Simulation summary

isolated slab with 8 metal-atom layers built from bulk ferroelectric Pca21 ZrO$_2$ in the (101) orientation, polar axis c, in-plane lattice relaxed, with areas as cut, with 1 × (OH⁻ added on the positive face and H⁺ added on the negative face) per 37 Å² cell
functional: r2SCAN+rVV10
remark: not checked against measurements
mean bond length of O bound to 2 cations (at the polarization's negative face): 1.98 Å
mean Bader charge of O bound to 2 cations (at the polarization's negative face): -1.25 e
mean bond length of O bound to 3 cations (at the polarization's negative face): 2.14 Å
mean Bader charge of O bound to 3 cations (at the polarization's negative face): -1.32 e
mean bond length of OH bound to 2 cations (at the polarization's negative face): 2.23 Å
mean Bader charge of OH bound to 2 cations (at the polarization's negative face): -0.71 e

SiH$_3$OC(CH$_3$)(CHC(CH$_3$)(O)) on Cu(111)
functional: optB88-vdW//rev-vdW-DF2
remark: the same calculation in rev-vdW-DF2 missed its lab check on binding energies; a lower, chelated state may have been missed; some starts fell apart, so it may be short-lived
harmonic free energy of adsorption at 10 Pa (200 °C): 0.55 eV
harmonic free energy of adsorption at 10 Pa (300 °C): 0.82 eV
harmonic free energy of adsorption at 10 Pa (400 °C): 1.09 eV

bond scission of adsorbed CH$_2$CHC(C)O that gives CHCHC(C)O* and H* on ruthenium (10-15)
functional: optB88-vdW//rev-vdW-DF2
remark: not checked against measurements
reaction energy (each species adsorbed separately): 0.21 eV

gas-phase formation of RhCl(CO)$_4$ and H$_2$ from RhH(CO)$_4$ and HCl by protonolysis
functional: ωB97X-D3(BJ)
Rh-H distance (reacting bond in the first reactant): 1.58 Å
Rh-H Mayer bond order (reacting bond in the first reactant): 0.78
Hirshfeld charge on the Rh in the first reactant: 0.16 e
H-Cl distance (reacting bond in the second reactant): 1.28 Å
H-Cl Mayer bond order (reacting bond in the second reactant): 0.99

Ga vacancy with added H near the interface of amorphous SiO2 on amorphous InGaZnO4 (model 2), d$_{int}$ = 2.4 Å (in a-InGaZnO$_4$, from interface #1)
functional: DFT-HSE06
remark: one site in one model
net spin moment (charge state +2): 2 μB
length of the H atom's shortest bond, to O (charge state +2): 0.981 Å
intrinsic atomic orbital (IAO) charge of the H atom (charge state +2): 0.39 e
largest Hirshfeld spin of one atom, on O (charge state +2): 1.00 μB

amorphous InGaZnO4, Zn atom (bonded to 4 O; 2.81 Å from the defect) at interstitial H (charge -1; as a hydroxyl; nearest metals Zn at 2.3 Å, In at 2.4 Å, Zn at 2.4 Å, Zn at 2.5 Å and Zn at 2.8 Å)
functional: DFT-r2SCAN
remark: such values missed their lab check; a learned potential made the glass; it may ionize in a larger cell; metals trap two of the electrons, and in HSE06 such forms are almost never as stable as charge +1; includes a lasting rearrangement of the glass
quadrupole coupling C_Q of ⁶⁷Zn: 17.7 MHz
field-gradient asymmetry η: 0.82

wurtzite Al$_{0.67}$Sc$_{0.33}$N(0001) capacitor with short-circuited Pt(111) electrodes, 8 cation planes thick, ordered alloy with zigzag chains of the rarer cation, fcc Pt strained to fit the film, abrupt single-domain model, with 1/3 H added for each outermost cation at its top interface, polarized away from the top interface
functional: PBEsol with a finer k-mesh on r2SCAN+rVV10 geometries
remark: the same calculation in HSE06 missed its lab check
electron barrier (interface that the polarization points away from): 1.69 eV
electron barrier (interface that the polarization points toward): 1.84 eV
hole barrier (interface that the polarization points away from): 1.17 eV
hole barrier (interface that the polarization points toward): 1.02 eV

gaseous GeEt2⁻, doublet, anion of: diethylgermanium
functional: ωB97X-D3(BJ)
zero-point energy: 3.484 eV

Y adatom on freestanding h-BN monolayer with one missing hexagonal ring (six atoms), adsorption geometry, 66-atom sheet under periodic boundary conditions
functional: r2SCAN+rVV10
highest filled level relative to the vacuum (on the atom's side): -5.33 eV
lowest empty level relative to the vacuum (on the atom's side): -3.23 eV

In$_2$O$_3$ in the amorphous phase, O atom (neighbours In at 2.08 Å (which has 5 O), In at 2.14 Å (5 O), In at 2.23 Å (5 O), In at 2.26 Å (6 O)), quenched structure 3, no defects, broadening of 1 eV, energy axis shifted so the ZnO peak matches experiment
functional: r2SCAN with half a core hole
remark: such values missed their lab check; a learned potential made the glass
onset of the O K-edge absorption (where the cross-section reaches 0.25 Mb): 531.53 eV
centroid of the O K-edge absorption (over 528 to 548 eV): 538.40 eV
peak energy of the O K-edge absorption (1st of 3 peaks): 533.4 eV
peak energy of the O K-edge absorption (2nd of 3 peaks): 540.2 eV
peak energy of the O K-edge absorption (3rd of 3 peaks): 546.2 eV

Zr(NMe2)4 adsorbed on amorphous SiO2 with 4.1 Si-CH3 per nm², adsorbed without dissociation, 0.69/nm²
functional: ωB97M-V//r2SCAN+rVV10
remark: not checked against measurements; one small patch, and a learned potential made the glass
adsorption energy (negative if bound): -0.91 eV

O-site N dopant in amorphous InGaZnO (In/Ga/Zn = 2/1/1), O site, d(Ga–O) = 1.86, 1.90 Å and d(In–O) = 2.05 Å in the defect-free cell
functional: HSE06 (relaxed in HSE06)
remark: a learned potential made the glass; not checked against measurements, and a related check on crystals missed; the RPA puts such levels lower in energy; one site in one model
transition level below conduction band (+1/-1): 0.73 eV

am-Al$_2$O$_3$ with a surface OH concentration of 7.2 per nm², F atom (bonded to Mo, and to Al of the surface) of intact adsorbed MoF6, adsorbed at a surface density of 0.90 × 10¹⁴ per cm²
functional: HSE06 ΔSCF on r2SCAN+rVV10 geometries
remark: its lab check passed, but had no case like this; one small patch, and a learned potential made the glass; the surface is metastable, as it has a lower form; includes a rearrangement of the slab; at best metastable, as a reacted form is lower; a bond of the surface opens
core-level F 1s binding energy (from the vacuum level of the adsorbate-free surface, calibrated to one measured line): 690.39 eV

cubic AlP, Na$_{Al}$ center, charge state -2, free-carrier scattering neglected, defect concentration 1 × 10²⁰ cm⁻³
functional: r2SCAN + T-matrix and Boltzmann transport
remark: this method missed its lab check on dopants that give free carriers; the defect's scattering is probably a little low
lattice thermal conductivity at 200 K: 65.1 W/(m K)
lattice thermal conductivity at 400 K: 37.0 W/(m K)
lattice thermal conductivity at 600 K: 26.6 W/(m K)

MoOCl4 adsorbed on Mo/Si-terminated tetragonal MoSi2(110)
functional: detailed balance with unit sticking on optB88-vdW//rev-vdW-DF2
remark: the same calculation in rev-vdW-DF2 missed its lab check on binding energies
log10 of the desorption rate constant in s⁻¹ (200 °C): -34.0
log10 of the desorption rate constant in s⁻¹ (300 °C): -25.0
log10 of the desorption rate constant in s⁻¹ (400 °C): -18.7

4H-SiC (space group P6$_3$mc), P$_{Si}$–O$_{i}$, global-minimum configuration found for each charge state
functional: DD-r2SCAN
remark: not checked against measurements
relaxation volume (charge +1, Fermi level at the valence band top): 7.1 Å³
relaxation volume (charge +1, Fermi level at the conduction band bottom): 7.6 Å³
slope of the formation energy with tensile biaxial strain in the (001) plane (charge +1, Fermi level at the valence band top): -22 meV/%
slope of the formation energy with tensile strain under uniaxial stress along [100] (charge +1, Fermi level at the valence band top, minimum over orientations): -32 meV/%
slope of the formation energy with tensile strain under uniaxial stress along [100] (charge +1, Fermi level at the valence band top, maximum over orientations): 24 meV/%

the gas-phase protolysis Cu(hfac)(vtms) + HCl → Cu(vtms)Cl + Hhfac, Hhfac: hexafluoroacetylacetone (enol), hfac: hexafluoroacetylacetonate, vtms: vinyltrimethylsilane, SiC5H12
functional: transition-state theory with Eckart tunneling on ωB97M-V//ωB97X-D3(BJ)
remark: this method missed its lab check on rates
log10 of the reaction probability per collision (100 °C, high-pressure limit): -5.3
log10 of the reaction probability per collision (200 °C, high-pressure limit): -5.2
log10 of the reaction probability per collision (300 °C, high-pressure limit): -5.1
log10 of the reaction probability per collision (400 °C, high-pressure limit): -5.0

HfO$_2$ (space group P2$_1$/c), baddeleyite phase, a < b < c, β = 100°, uniaxial compression along [001], all other stress components relaxed
functional: DFT-r2SCAN
distance between the Hf-O neighbours that the load stretches most (at 18% compressive strain): 2.145 Å

aqueous cleavage of the Si-O bond of Si(OSi(OH)3)F2-OSi(OH)3 (a cluster model of SiO2) by H3PO4, with 3 extra explicit water molecules and 1 M etchant, via an associative route
functional: ωB97M-V/SMD//B3LYP-D4
remark: this method missed its lab check
electronic energy of the reactant complex relative to the separated reactants: -59.7 kJ/mol
electronic energy of the first transition state relative to the separated reactants (Si-O forms): -56.2 kJ/mol
electronic energy of the intermediate relative to the separated reactants (adduct): -63.1 kJ/mol
electronic energy of the second transition state relative to the separated reactants (Si-O breaks and 2 H transfers): -11.4 kJ/mol
electronic energy of the product complex relative to the separated reactants: -39.6 kJ/mol

the reaction SiF3* → SiF2* + F* on Si-terminated PtSi(011) (axes b < a < c)
functional: harmonic transition-state theory on r2SCAN+rVV10//rev-vdW-DF2
remark: the same calculation in rev-vdW-DF2 missed its lab check on barriers
log10 of the forward rate constant in s⁻¹ (200 °C): 4.9
log10 of the forward rate constant in s⁻¹ (300 °C): 6.3
log10 of the forward rate constant in s⁻¹ (400 °C): 7.2
log10 of the backward rate constant in s⁻¹ (300 °C, per site at unit coverages): 5.5

YF$_3$ bulk (space group Pnma), etch reaction YF3(s) + HCOOH(g) → YF2(HCOO)(g) + HF(g)
functional: ωB97M-V//r2SCAN+rVV10
remark: only r2SCAN+rVV10 has a lab check's verdict
overall reaction energy per atom removed: 4.41 eV

acetone adsorbed on Si(100)-(2×1), with one H on each dimer atom, coverage 0.85 per nm², reacted: C3H7O (with H from the surface, on Si)
functional: RPBE-D3//r2SCAN+rVV10
remark: not checked against measurements; other products may be lower
reactive adsorption energy from the gas (negative if exothermic): -1.38 eV

gas-phase electron-impact dissociative ionization e + GeO(OH)$_2$ → Ge(OH)$_2$⁺ + O + 2e
functional: PBE0-D3(BJ)//ωB97X-D3(BJ)
remark: not checked against measurements
thermochemical threshold energy at 0 K: 12.97 eV

amorphous In-Ga oxide (In:Ga = 1:1), In atom (bonded to 6 O at 2.10 to 2.32 Å), defect-free, quenched sample 2
functional: r2SCAN with semicore states
remark: such values missed their lab check, which had only other elements; a learned potential made the glass
quadrupole coupling C_Q of ¹¹⁵In: 191 MHz